1. TiGeSi (F222): DFT (PBE) electronic density of states near the Fermi level (within about 0.4 eV) 0.375 states/eV per atom
2. ordered MoSe0.75Te1.25 (Pm), In substituting for Mo (site 4 of 4), x_In = 25%: r2SCAN+rVV10 electronic density of states near the Fermi level (within about 0.4 eV) 0.450 states/eV per atom